r²SCAN on HSE06 geometries predicts that Ca on Al's site next to Sc on Al's site in wurtzite AlN (P63mc) (charge 0, spin 1/2, about C1 symmetry, nucleus: Al with 4 N at 1.85 to 1.93 Å, 1.93 Å from the atom with the most spin) (remark: the isotropic part lacks core polarization) has a ²⁷Al Fermi contact coupling A_iso of -20.2 MHz and a ²⁷Al anisotropic hyperfine constant b (A∥ = a + 2b) of 0.71 MHz.
PBEsol predicts that the band of the Rh-O stretch of O bonded to Mo and Rh (one mode per cell) at the reacting site after the step MoO2Cl* → MoO2* + Cl* (earlier: MoO2Cl2 dissociates at its bond to Cl) on bare rhodium (111) substrate (A_cell = 1.0 nm²) (remark: the product may have lower forms) has an average length of the bonds undergoing the stretching vibration of 2.077 Å.
TASK gives C on O's site near the interface of amorphous SiO2 on amorphous InGaZnO4 (model 2) (within non-crystalline InGaZnO4, 6.6 Å from interface no. 1) (remark: one site in one model; the glass itself may hold the carrier; includes a wider rearrangement of the stack; an unsure charge correction; the same calculation in HSE06 missed its lab check) a Fermi level above the amorphous InGaZnO4 VBM at which charge states +6 and +4 have equal formation energy of 1.62 eV.
r²SCAN on r²SCAN+rVV10 geometries gives intact adsorbed aniline on wurtzite ZnO(10-10) fluorinated to 11.9 F/nm² (0.75 nm⁻² coverage) (remark: the surface is metastable, as it has a lower form; a bond of the surface opens) an adsorption-induced vacuum level shift ΔE_vac (relative to the surface without adsorbate) of -1.28 eV.
r²SCAN on HSE06 geometries predicts that Si_Zr-O_i in baddeleyite (ZrO2) (charge -1, spin 1/2, about C1 symmetry, nucleus: O with 1 O at 1.99 Å and 3 Zr at 2.16 to 2.17 Å, 1.99 Å from the atom with the most spin) (remark: this charge is never the stable one) has a CQ(¹⁷O) of -5.70 MHz and a local spin population from Voronoi analysis of 0.446 electrons.
transition-state theory with Eckart tunneling on PBE0-D3(BJ)//ωB97X-D3(BJ) gives the gas-phase protolysis Sn(OH)2Cl2 + H2O → Sn(OH)3Cl + HCl (remark: the same calculation in ωB97M-V missed its lab check on rates) a log10(k∞/cm³ molecule⁻¹ s⁻¹) at 100 °C of -19.3, a log10(k∞/cm³ molecule⁻¹ s⁻¹) at 200 °C of -18.2, a log10(k∞/cm³ molecule⁻¹ s⁻¹) at 300 °C of -17.5 and a log10(k∞/cm³ molecule⁻¹ s⁻¹) at 400 °C of -16.9.
r²SCAN+rVV10 gives a vacuum-separated ZrO2 (001) slab containing 6 cation planes and constructed from the antipolar orthorhombic structure (space group Pbca) (orientation given for a 10.1 × 5.3 × 5.1 Å bulk cell, uncapped, gadolinium doping in the second cation plane, 2 Gd in place of Zr with 1 oxygen vacancy per 53 Å² cell) (remark: not checked against measurements) an E_sol (from bixbyite Gd2O3, releasing m-ZrO2) of -0.294 eV per Gd and a doping-induced change in the vacuum level difference (dopant-side surface minus opposite surface) of 1.10 eV.
PBEsol ΔSCF on r²SCAN+rVV10 geometries gives an O atom (bonded to 3 W of the surface; one of 2 alike) of reacted RuO4 (split into O2Ru (on W) and 2 × O (on W)) on W(110) with one threefold-site O atom per two top-layer W atoms (2×1 periodicity) (0.88 nm⁻² coverage) (remark: its lab check passed, but had no case like this; other products may be lower) a BE(O 1s) relative to the Fermi edge with single-line experimental calibration of 530.48 eV.
PBEsol on HSE06 geometries gives vanadium (V, which isn't a vacancy) on Si's site in Si2N2O (Cmc21) (charge -2, spin 3/2, about C1 symmetry, nucleus: Si with 1 O at 1.64 Å and 3 N at 1.65 to 1.76 Å, 3.28 Å from the atom with the most spin) (remark: the isotropic part lacks core polarization) an isotropic HFCC of ²⁹Si of -21.6 MHz and an axial component b of the ²⁹Si hyperfine tensor (A∥ = a + 2b) of -0.61 MHz.
r²SCAN gives O_N-Si_B in h-BN (at the measured lattice, charge -2, C1 symmetry, atom: the defect's O, with 2 B as neighbours) a single-atom spring constant k_max along the stiffest direction with all other atoms clamped of 45.4 eV/Å², an on-site force constant along the intermediate principal axis (all other atoms fixed) of 11.1 eV/Å² and an on-site IFC (softest axis, other atoms fixed) of 7.00 eV/Å².
LAK on r²SCAN geometries gives an O atom (bonded to 2 In and 1 Ga; 3.28 Å from the defect) at an O vacancy holding two H (charge 0; as two H on metals; the missing O was bonded to 2 In and 1 Ga; nearest metals Ga at 1.9 Å, In at 2.0 Å, In at 2.1 Å, In at 3.4 Å and In at 3.8 Å) in amorphous In-Ga-O with In:Ga = 2:1 (remark: such values missed their lab check; a learned potential made the glass; the structure isn't a minimum in HSE06; includes a lasting rearrangement of the glass) a nuclear quadrupole coupling constant C_Q of ¹⁷O of 4.99 MHz.
ωB97M-V//r²SCAN+rVV10 gives the reaction Sn(NH2)3* + F* → Sn vacancy + SnF(NH2)3(g) at a top Sn atom (originally bonded to 6 F) on SnF4(001) surface (A = 1.65 nm² per surface cell) (remark: not checked against measurements) an E_des(etch product) of 5.38 eV.
r²SCAN gives an In atom (bonded to 5 O; 2.92 Å from the defect) at interstitial H (charge -1; as a hydroxyl; nearest metals Zn at 2.4 Å, Zn at 2.5 Å, In at 2.7 Å, In at 2.9 Å and In at 3.0 Å) in a-In–Ga–Zn–O with cation ratio In:Ga:Zn = 2:1:2 (remark: such values missed their lab check, which had only other elements; a learned potential made the glass; it may ionize in a larger cell; metals trap two of the electrons, and in HSE06 such forms are almost never as stable as charge +1; includes a lasting rearrangement of the glass) a C_Q(¹¹⁵In) of 283 MHz and a ηQ of 0.72.
HISS gives Au_Si-Li_i in diamond cubic Si (#227) (overall spin moment 2 μB when the defect charge is 0, 1 μB when it is -1) (remark: the spin is unsure; the carrier changes its orbital on the way; from an extrapolated curve; such barriers missed their lab check, and real ones can be far lower) a classical e⁻ capture barrier (CCD curve crossing, q_initial = 0) of 0.30 eV and a classical activation energy for hole capture at charge -1, from the CC diagram of 1.30 eV.
r²SCAN gives the point defect Be_Ni in Ni1 Si2 (#225) (element-rich limits at μi = μi(pure element) or where a vacancy formation energy reaches zero, other compounds neglected) (remark: not checked against measurements) a Be impurity formation energy in the Ni-rich limit, referenced to bulk Be of 1.60 eV and a Be impurity formation energy in the Si-rich limit, referenced to bulk Be of 1.26 eV.
HSE06 on r²SCAN geometries gives an In atom (neighbours O at 2.03, 2.07, 2.09, 2.16 and 2.49 Å; nearest metal Zn at 3.09 Å; 4.51 Å from the defect) at an O vacancy holding one H (charge 0; as H on metal; the missing O was bonded to 2 In and 2 Ga; nearest metals Ga at 2.0 Å, In at 2.1 Å, Ga at 2.2 Å, In at 2.2 Å and Zn at 3.4 Å) in amorphous In-Ga-Zn oxide (In:Ga:Zn = 2:3:1) (remark: a learned potential made the glass; it may ionize in a larger cell; this form is never the stable one in HSE06) a s-projected atomic spin population (PAW sphere) of 0.009 electrons, a p-electron spin moment of the atom within its PAW sphere of 0.004 electrons and a d contribution to the atomic spin moment inside the PAW sphere of 0.000 electrons.
rev-vdW-DF2//r²SCAN+rVV10 predicts that the reaction Al-O-H* + SiCl4 → Al-O-SiCl3* + HCl (next cycle's ligand exchange; following O-H* + AlMe3 → O-AlMe2* + CH4 and then O-AlMe2* + H2O → O-AlMe(OH)* + CH4 and then O-AlMe(OH)* + H2O → O-Al(OH)2* + CH4; the grafted Al is bonded to one O and one OH of the surface) on (101)-oriented alpha-cristobalite SiO2 with a silanol number of 4.9 OH/nm2 (all single silanols) (lateral cell size 1.63 nm²) (remark: not checked against measurements; the starting surface has a lower form) has a ΔE_ads of the pre-reaction complex (negative when bound) of -0.46 eV, an energy of reaction ΔEr (reactants and products both separated) of -0.71 eV, a reaction energy ΔE from non-interacting reactants to adsorbed products, desorption not included of -0.98 eV and an energy cost of releasing the product molecule from the surface into the gas phase of 0.27 eV.
rev-vdW-DF2//r²SCAN+rVV10 predicts that the reaction Zr(HCOO)* + 3 F* → ZrF3(HCOO)(g) at the added Zr atom (originally bonded to 6 F) on β-ZrF4(100) bearing one additional ZrF4 unit (A = 1.54 nm² per surface cell) (remark: not checked against measurements) has an E_des(etch product) of 1.87 eV.
r²SCAN+rVV10 gives a bilayer of ZrSSe (Se-Zr-S from the bottom) on ZrSSe (S-Zr-Se from the bottom) with its upper layer shifted 5/6 of the cell's long diagonal from AbC CaB stacking (sites lettered from the bottom, anions in capitals, AbC AbC is at 1/3) (remark: not checked against measurements) a relative stacking energy (AbC AbC taken as zero) of 58.02 meV per unit cell and a spacing of the atomic planes bounding the van der Waals gap of 3.489 Å.
r²SCAN ΔSCF gives a Ga atom (neighbours O at 1.89, 1.93, 1.96 and 2.01 Å; H at 1.66 Å; nearest metal Ga at 2.68 Å; 1.66 Å from the defect) at interstitial H (charge -1; as H on metal; nearest metals Ga at 1.7 Å, Ga at 1.9 Å, Ga at 2.8 Å, Ga at 3.2 Å and Ga at 3.3 Å) in amorphous-phase Ga2O3 (remark: not checked against measurements; a learned potential made the glass; usually not the lowest form at this charge; without the cell's charged background, about 0.2 eV higher per unit of positive charge) a Ga 2p chemical shift in binding energy, referenced to the average of all Ga sites in the defect-free film of -0.47 eV.
r²SCAN gives the bound Cl–vacancy pair, with the vacancy on the Pd site, in Pd2 Si1 (#189) (lowest of the inequivalent Pd sites, Cl neighbours 6×Pd and 5×Si, host Si off-lattice) (remark: not checked against measurements) a binding energy Eb between the vacancy and the Cl interstitial (zero-point vibrations omitted, positive if binding is favourable) of 1.32 eV and an interstitial Cl–vacancy binding energy including zero-point energy (positive = attractive) of 1.33 eV.
r²SCAN ΔSCF on r²SCAN+rVV10 geometries gives a surface Co atom (bonded to 9 Co, and to 2 C of the adsorbate; 0.2 Å above the adsorbate-free surface's top heavy atom; one of 2 alike) beside intact adsorbed RuCp2 on bare Co(0001) slab (1.19 nm⁻² coverage) (remark: its lab check passed, but had no case like this; partly dissociated, with a bond stretched by over 18%; its calibration, in a metal, may not carry over; at best metastable, as a reacted form is lower; about the mean of a spin-split line) a BE(Co 2p3/2) relative to the Fermi edge with single-line experimental calibration of 778.28 eV.
r²SCAN+rVV10 on rev-vdW-DF2 geometries predicts that an ordered monolayer of the carboxylic acid C7H6O2 (R-COOH → RCOO* + H*, R = phenyl, H* on a surface anion) on bare hexagonal La2O3(0001) (2.99 molecules per nm², 2 per cell) (remark: not checked against measurements; includes a rearrangement of the surface) has a ΔE_rxn per molecule (vs uncoated surface + gas, negative if favourable) of -2.46 eV.
LAK on r²SCAN geometries gives an O atom (bonded to 3 In and 1 Ga; 2.92 Å from the defect) at interstitial H (charge +1; as a hydroxyl; nearest metals Ga at 2.4 Å, Zn at 2.5 Å, Ga at 3.2 Å, Ga at 3.3 Å and In at 3.4 Å) in amorphous InGaZnO4 generated with a cooling rate of 270 K/ps (remark: such values missed their lab check; a learned potential made the glass) a nuclear quadrupole coupling constant C_Q of ¹⁷O of 2.47 MHz.
collision-limit rate theory on PW6B95-D3(BJ)//ωB97X-D3(BJ) predicts that the gas-phase reaction RhHCl2 + H2 → RhH2Cl + HCl (remark: the same calculation in ωB97M-V missed its lab check on rates; no saddle was found, and the real rate may be far lower; one step's saddle wasn't found in DFT; the pair may lose H2 instead; needs a change of spin, so may be far slower) has a decadic logarithm of an upper limit on the high-pressure rate constant k∞ (cm³ molecule⁻¹ s⁻¹) on the singlet potential energy surface at 100 °C of -12.0, a decadic logarithm of an upper limit on the high-pressure rate constant k∞ (cm³ molecule⁻¹ s⁻¹) on the singlet potential energy surface at 200 °C of -11.3, a decadic logarithm of an upper limit on the high-pressure rate constant k∞ (cm³ molecule⁻¹ s⁻¹) on the singlet potential energy surface at 300 °C of -10.8 and a decadic logarithm of an upper limit on the high-pressure rate constant k∞ (cm³ molecule⁻¹ s⁻¹) on the singlet potential energy surface at 400 °C of -10.5.
r²SCAN gives an O atom (bonded to 2 In, 1 Ga and 1 Zn; 3.17 Å from the defect) at interstitial H (charge +1; as a hydroxyl; nearest metals Zn at 2.5 Å, In at 2.8 Å, In at 2.9 Å, In at 3.0 Å and In at 3.0 Å) in a-In–Ga–Zn–O with cation ratio In:Ga:Zn = 10:1:1 (remark: not checked against measurements; a learned potential made the glass; the structure isn't a minimum in HSE06; includes a lasting rearrangement of the glass; without the cell's charged background, about 0.2 eV higher per unit of positive charge; with the core hole its sign may differ) an O 1s binding energy shift in the initial-state approximation, relative to the O mean in the pristine film of 0.33 eV and an O 1s BE shift (initial state only, same atom, defective minus pristine) of -0.65 eV.
PBEsol gives random substitution of ruthenium by hafnium in Ru (#194) (concentration of 3.1 per 100 host sites) a density of 12.8 g/cm³ and a relative volume difference from the pristine crystal with the same number of sites (uncertain by 0.5 percentage points or more) of 1.4 %.
r²SCAN predicts that an O atom (neighbours Ga at 1.87 Å (which has 4 O), Ga at 1.97 Å (4 O), In at 2.29 Å (5 O), In at 2.54 Å (6 O); 3.96 Å from the defect) at an O vacancy holding one H (charge 0; as H on metal; the missing O was bonded to 3 In and 1 Ga; nearest metals Ga at 1.7 Å, In at 2.2 Å, In at 2.7 Å, In at 2.8 Å and Ga at 3.5 Å) in amorphous In-Ga-O with In:Ga = 1:1 (remark: a learned potential made the glass; this form is never the stable one in HSE06) has a s-projected atomic spin population (PAW sphere) of 0.008 electrons and a p-electron spin moment of the atom within its PAW sphere of 0.065 electrons.
r²SCAN predicts that an O vacancy with added 2 F near the interface of SiO2 on the polar faces of 4H-SiC (model 3) (0.8 Å into a-SiO2 from interface 1, SiO2/4H-SiC(0001) (Si face)) (remark: one site in one model; not checked against measurements) has a binding energy (positive if bound) relative to 2 separate atoms of interstitial F 3.1 Å into the amorphous SiO2 (Fermi level at the VBM of 4H-SiC) of 6.23 eV, a binding energy (positive if bound) relative to 2 separate atoms of interstitial F 3.1 Å into the amorphous SiO2 (Fermi level at mid-gap of 4H-SiC) of 3.63 eV and a binding energy (positive if bound) relative to 2 separate atoms of interstitial F 3.1 Å into the amorphous SiO2 (Fermi level at the CBM of 4H-SiC) of 1.03 eV.
HSE06 predicts that Br on Sb's site in Al4Sb3As (P-43m) (an ordered alloy) has a Br–Al nearest-neighbour bond length for charge +2 of 2.82 Å, an off-centre displacement of the Br atom at charge +2 of 0.01 Å, a Br–Al nearest-neighbour bond length for charge 0 of 2.49 Å and an off-centre displacement of the Br atom at charge 0 of 0.98 Å.
rev-vdW-DF2 on r²SCAN+rVV10 geometries predicts that the reaction Si-N + HBr → Si-Br + H-N of one molecule with one Si-N bond in vitreous Hf2Si2O5N2 (lowest value found among bonds of this type) (remark: the same calculation in r2SCAN+rVV10 missed its lab check on reaction energies; a learned potential made the glass; the search is unsure in glasses with a metal) has a ΔEr with respect to the isolated gas molecule and the empty glass host (exothermic if < 0) of -0.31 eV.
optB88-vdW on rev-vdW-DF2 geometries gives an ordered monolayer of the alkyne C14H26 (R-C≡CH → RCC* + ½ H2, R = dodecyl) on bare NiAl(110) (remark: this kind of calculation missed its lab check) a surface coverage giving the lowest energy per molecule, out of 3.46 and 4.33 of 4.33 molecules/nm².